Calculated properties

G0W0 with spin-orbit coupling predicts that LiMgZnAlS4 in Pc has a theoretical band gap E_g of 5.39 eV.